Simulation summary

Compound	Space group	Case	Method	Remark	Formation enthalpy [eV]
GeSiC₃	Cm, monoclinic	neutral Ge_Si defect, pure-element reservoirs, 50-atom supercell	DFT (LDA)	doubtful: it includes the strain energy of another functional's geometry	1.2
In₇PAs₄Sb₂	P1, triclinic	neutral V_Sb defect (site 2 of 2), pure-element reservoirs, 28-atom supercell	DFT-PBEsol	-	2.1
Na₂HOBr	P2₁/m, monoclinic	neutral Liᵢ defect, pure-element reservoirs, 30-atom supercell	DFT-PBEsol	-	1.1
PtPdIn	C2/m	neutral Pt vacancy (next to 4 In, 6 Pd and 2 Pt), 36-atom cell, from the pure elements	DFT-HSE06	doubtful: it includes the strain energy of another functional's geometry	1.0
ordered Hg₀.₄Zn₀.₆Se₀.₈Te₀.₂	R3m, rhombohedral	neutral Zn_Te defect, pure-element reservoirs, 40-atom supercell	DFT-HSE06	doubtful: it includes the strain energy of another functional's geometry	3.8
yttrium palladium antimonide (YPd₂Sb)	P6₃/mmc, hexagonal	neutral Bᵢ defect, pure-element reservoirs, 32-atom supercell	DFT-HSE06	doubtful: it includes the strain energy of another functional's geometry	1.5
indium gallium aluminum antimonide (InGa₄AlSb₆)	P2, monoclinic	neutral V_Sb defect (next to 4 Ga), pure-element reservoirs, 24-atom supercell	DFT-HSE06	doubtful: it includes the strain energy of another functional's geometry	3.2
YScCTe	P6₃mc, hexagonal	neutral Cᵢ defect, pure-element reservoirs, 32-atom supercell	LAK	doubtful: it includes the strain energy of another functional's geometry	0.7
ordered Zr₀.₅Ti₀.₅SeTe	P3m1, trigonal	neutral V_Zr defect, pure-element reservoirs, 24-atom supercell	DFT (LDA)	doubtful: it includes the strain energy of another functional's geometry	5.1
Ti₂Ir₂Co₂ZnAl	P-4m2, tetragonal	neutral Zn_Ti defect (site 1 of 2), pure-element reservoirs, 32-atom supercell	r2SCAN+rVV10	-	2.0
Ni12P5	P-1	neutral P vacancy (10-fold site), 34-atom cell, P-rich	DFT-PBEsol	-	2.6
beryllium selenide (BeSe)	P4/nmm, tetragonal	neutral Hᵢ defect, Se-rich case, periodic cell with 64 atoms	HSE06+D3(BJ)	doubtful: it includes the strain energy of another functional's geometry	2.3
Pt3GaO8	R-3m	neutral Ga-on-Pt antisite, 24-atom cell, from the pure elements	MACE-MPA-0 (machine-learned potential)	doubtful: it includes the strain energy of another functional's geometry	-2.4
scandium silicide (Sc₄Si₃)	I-43d, cubic	neutral V_Si defect, Si-rich case, periodic cell with 28 atoms	DFT-r2SCAN	-	2.6
Ti₃GeN	Cmcm, orthorhombic	neutral Nᵢ defect, pure-element reservoirs, 30-atom supercell	optPBE-vdW	doubtful: it includes the strain energy of another functional's geometry	0.1
lithium lutetium sulfide (LiLuS₂)	R-3m, rhombohedral	neutral V_S defect, pure-element reservoirs, 28-atom supercell	r2SCAN+D3(BJ)	-	5.4